Simulation summary

r2SCAN+rVV10 predicts that C4H10BaN8O6 (P-1) has a first-neighbor distance r(O–H) of 0.97 Å, a first-neighbor distance r(C–H) of 1.08 Å, a first-neighbor distance r(C–O) of 1.25 Å, a minimum N–N interatomic distance of 1.25 Å, a first-neighbor distance r(C–N) of 1.30 Å and a first-neighbor distance r(Ba–O) of 2.70 Å.
r2SCAN+U predicts that the rubidium indium neptunium oxide Rb2InNp3O12 (C2/m) has a first-neighbor distance r(Np–O) of 1.92 Å, a first-neighbor distance r(In–O) of 2.14 Å and a first-neighbor distance r(Rb–O) of 3.19 Å.
r2SCAN predicts that Ba4SrIr intermetallic (C2/c) has a first-neighbor distance r(Ba–Ir) of 2.99 Å and a first-neighbor distance r(Ba–Sr) of 4.45 Å.
r2SCAN predicts that the palladium gold sulfide PdAuS2 (R-3m) has a first-neighbor distance r(Au–S) of 2.28 Å and a first-neighbor distance r(Pd–S) of 2.43 Å.
r2SCAN+rVV10 predicts that Cu2Se3O6 (P-1) has a first-neighbor distance r(Se–O) of 1.69 Å and a first-neighbor distance r(Cu–O) of 1.91 Å.
r2SCAN predicts that the nickel indium phosphide Ni2InP (Pmmn) has a first-neighbor distance r(Ni–P) of 2.20 Å and a first-neighbor distance r(Ni–In) of 2.70 Å.
r2SCAN gives the strontium lanthanum nickel silicide SrLaNi4Si2 (P-6m2) a first-neighbor distance r(Ni–Si) of 2.35 Å, a first-neighbor distance r(La–Ni) of 2.88 Å and a first-neighbor distance r(Sr–Ni) of 3.02 Å.
r2SCAN+U gives the rubidium indium uranium bromide RbInUBr6 (P-31c) a first-neighbor distance r(U–Br) of 2.80 Å, a first-neighbor distance r(In–Br) of 3.27 Å and a first-neighbor distance r(Rb–Br) of 3.47 Å.
r2SCAN+rVV10 gives C33H34BLiN2O6 (P1) a first-neighbor distance r(C–H) of 1.08 Å, a first-neighbor distance r(C–O) of 1.23 Å, a first-neighbor distance r(C–N) of 1.33 Å, a minimum C–C interatomic distance of 1.38 Å, a first-neighbor distance r(B–O) of 1.46 Å and a first-neighbor distance r(Li–O) of 1.90 Å.
r2SCAN gives YPd2GeSi (P4/nmm) a first-neighbor distance r(Pd–Si) of 2.35 Å, a first-neighbor distance r(Pd–Ge) of 2.54 Å and a first-neighbor distance r(Y–Pd) of 3.16 Å.
r2SCAN predicts that Ti4AuSiN2 (P-6m2) has a first-neighbor distance r(Ti–N) of 2.06 Å, a first-neighbor distance r(Ti–Si) of 2.65 Å and a first-neighbor distance r(Ti–Au) of 2.83 Å.
r2SCAN gives the thorium rhodium phosphide ThRhP (P6_3/mmc) a first-neighbor distance r(Rh–P) of 2.42 Å and a first-neighbor distance r(Th–Rh) of 3.10 Å.
r2SCAN predicts that Bi6MgO8(SO4)2 (C2) has a first-neighbor distance r(S–O) of 1.46 Å, a first-neighbor distance r(Mg–O) of 1.96 Å and a first-neighbor distance r(Bi–O) of 2.11 Å.
r2SCAN gives MoRu6Al5 (Immm) a first-neighbor distance r(Ru–Al) of 2.59 Å and a first-neighbor distance r(Mo–Ru) of 2.60 Å.
r2SCAN gives Sc4Ir2PdZn intermetallic (R-3m) a first-neighbor distance r(Sc–Ir) of 2.80 Å, a first-neighbor distance r(Sc–Pd) of 2.81 Å and a first-neighbor distance r(Sc–Zn) of 2.82 Å.
r2SCAN+rVV10 gives Sn3AsTe2 (I4/mmm) a first-neighbor distance r(Sn–As) of 2.81 Å and a first-neighbor distance r(Sn–Te) of 3.06 Å.
r2SCAN predicts that Mg4Zn2In intermetallic (R-3m) has a first-neighbor distance r(Mg–Zn) of 2.74 Å and a first-neighbor distance r(Mg–In) of 2.98 Å.
r2SCAN predicts that Nb2Ni2Rh intermetallic (P4/mbm) has a minimum Ni–Ni interatomic distance of 2.38 Å, a first-neighbor distance r(Nb–Ni) of 2.45 Å and a first-neighbor distance r(Ni–Rh) of 2.65 Å.
r2SCAN+rVV10 predicts that Sr5Sb2OS (P4/mmm) has a first-neighbor distance r(Sr–O) of 2.43 Å, a first-neighbor distance r(Sr–S) of 2.87 Å and a first-neighbor distance r(Sr–Sb) of 3.37 Å.
r2SCAN gives Cu6Hg3Sb4S12 (R3) a first-neighbor distance r(Cu–S) of 2.28 Å, a first-neighbor distance r(Sb–S) of 2.45 Å and a first-neighbor distance r(Hg–S) of 2.55 Å.
r2SCAN predicts that Au2ZrSn (I4/mmm) has a first-neighbor distance r(Au–Sn) of 3.04 Å and a first-neighbor distance r(Au–Zr) of 3.04 Å.
r2SCAN predicts that the lithium copper zirconium sulfide LiCuZrS3 (P2_1/m) has a first-neighbor distance r(Cu–S) of 2.26 Å, a first-neighbor distance r(Li–S) of 2.47 Å and a first-neighbor distance r(Zr–S) of 2.56 Å.
r2SCAN+rVV10 gives the yttrium plutonium chloride YPuCl6 (C2) a first-neighbor distance r(Y–Cl) of 2.63 Å and a first-neighbor distance r(Pu–Cl) of 2.72 Å.
r2SCAN+U gives CaCr2O4 (Pmmn) a first-neighbor distance r(Cr–O) of 1.96 Å and a first-neighbor distance r(Ca–O) of 2.28 Å.